ωB97X-D3(BJ) gives gaseous BrF⁺ (doublet, cation of: bromine monofluoride) a Br-F distance of 1.670 Å.
ωB97X-D3(BJ) predicts that gaseous BrF4 (name: bromine tetrafluoride) has a Br-F distance (center to ligand) of 1.792 Å, a smallest F-Br-F angle of 89 degrees and a largest F-Br-F angle of 162 degrees.